Ta3N5(001) [Cmcm] grown on InBr(111) [Cmcm] by r2SCAN+rVV10 with HSE06 band edges => E_v(film) - E_v(substrate) -1.84 eV, E_c(film) - E_c(substrate) -0.910 eV
Al(111) [Fm-3m]/RbYS2(10-14) [R-3m] interface by r2SCAN+rVV10 (remark: this method failed a lab check: work of separation) => work of separation per unit area 0.566 J m-2
Hf2TiN3 in P-3m1 by r²SCAN => average volume per atom 10.9 Å³ per atom
Y2Si in Cmcm by r²SCAN => crystal density 4.36 g/cm³, formation energy ΔE_cp relative to the most competing phases 80 meV per atom, E_coh 4.93 eV/atom, density of states at the Fermi level 0.27 per eV per atom
SrS3 in Pc by an estimate of the branch point (r2SCAN) => branch-point energy relative to the valence band maximum 0.17 eV
PbS(111) [Fm-3m] grown on CaCd2P2(0001) [P-3m1] by r2SCAN+rVV10 with HSE06 band edges => E_v(film) - E_v(substrate) -0.112 eV, E_c(film) - E_c(substrate) -1.29 eV
Ga3Ta/amorphous SiO2 interface by r²SCAN (remark: a learned potential made the glass) => effective work function of the metal on the dielectric 4.32 eV, vacuum work function of the electrode cleaved from the insulator 4.38 eV, rigid work of separation 0.157 J m-2
Im-3m Li(111) on P63/mmc Hf(0001) by r2SCAN+rVV10 => work of separation per unit area 1.93 J m-2, minimum atom–atom distance between film and substrate 3.00 Å, contact potential difference Φ(film) − Φ(substrate) -1.72 eV
GaAs/ZnSe0.9375S0.0625 (substrate: GaAs(110)) by HSE06 with spin–orbit coupling (remark: this method failed a lab check: barrier for electrons) => E_c(second layer) - E_c(first layer) 0.0542 eV
Lu3Si5/Cd2SeTe(110) by r2SCAN with HSE06 band edges (remark: this method failed a lab check: a barrier's change between two contacts on one III–V crystal; this method failed a lab check: a barrier's change between two nitrides or other such compounds on Si or Ge) => n-SBH -0.184 eV, p-SBH 1.28 eV
Cmcm ZrSi2(010) on P4/nmm BaZrN2(001) by r2SCAN+rVV10 (remark: this method failed a lab check: work of separation) => work of separation per unit area 1.08 J m-2
Tc(0001) [P6_3/mmc]/Al2Ge2O7(11-1) [C2/c] interface by r2SCAN+rVV10 => minimum atom–atom distance between film and substrate 2.20 Å, interfacial dipole -0.0316 eV
Hf5Al3N(10-10) [P6_3/mcm]/Y2C3(110) [I-43d] interface by r2SCAN+rVV10 => work of separation per unit area 2.86 J m-2, minimum atom–atom distance between film and substrate 2.00 Å, contact potential difference Φ(film) − Φ(substrate) 1.98 eV
Li(110) [Im-3m]/Zr2Si(211) [I4/mcm] interface, fit 3 by r2SCAN+rVV10 => work of separation per unit area 1.75 J m-2, minimum atom–atom distance between film and substrate 2.52 Å, contact potential difference Φ(film) − Φ(substrate) -0.885 eV
RhSi(110) [P2_13]/Cu(111) [Fm-3m] interface, fit 2 by r2SCAN+rVV10 => work of separation per unit area 2.96 J m-2, minimum atom–atom distance between film and substrate 2.22 Å, contact potential difference Φ(film) − Φ(substrate) 0.159 eV
AlInP2(100) [P-4m2] [zincblende (110)] grown on MoO3(100) [Pnma] by r2SCAN+rVV10 with HSE06 band edges => E_v(film) - E_v(substrate) 2.72 eV, E_c(film) - E_c(substrate) 1.70 eV
YCu6Ge2 in P4/mmm by r²SCAN => net magnetic moment μ 0.00 μB/atom
V2O5(001) [P2_1/m]/Ca2PI(0001) [R-3m] interface by r2SCAN+rVV10 => work of separation per unit area 0.534 J m-2, minimum atom–atom distance between film and substrate 2.25 Å, interfacial dipole 2.52 eV
BaNiO3(11-20) [P6_3/mmc]/SrTe(100) [Fm-3m] interface by r2SCAN+rVV10 => work of separation per unit area 0.889 J m-2, minimum atom–atom distance between film and substrate 2.46 Å, interfacial dipole -0.182 eV
Si/Si0.375Ge0.625 on Si0.6875Ge0.3125(001) by HSE06 with spin–orbit coupling => E_c(second layer) - E_c(first layer) 0.423 eV, E_v(first layer) - E_v(second layer) -0.497 eV, computed E_g(first layer) 0.918 eV, computed E_g(second layer) 0.844 eV
Pm-3m HfRu(100) on I222 Ag2BaSnS4(001) by r2SCAN+rVV10 (remark: this method failed a lab check: work of separation) => work of separation per unit area 2.80 J m-2
β-Al0.25In0.25Ga1.5O3/β-Ga1.5Al0.5O3 (substrate: β-In0.25Ga1.75O3(010)) by a dielectric-dependent hybrid with spin–orbit coupling (remark: this method failed a lab check: barrier for holes) => E_v(first layer) - E_v(second layer) -0.0805 eV
In0.8125Al0.1875As0.375P0.625/InP (substrate: In0.375Al0.625As(001)) by HSE06 with spin–orbit coupling => E_c(second layer) - E_c(first layer) -0.0806 eV, E_v(first layer) - E_v(second layer) 0.0982 eV, computed E_g(first layer) 1.39 eV, computed E_g(second layer) 1.41 eV
MgO(100) [Fm-3m]/Si(100) [Fd-3m] interface by r2SCAN+rVV10 => minimum atom–atom distance between film and substrate 1.76 Å, interfacial dipole -2.59 eV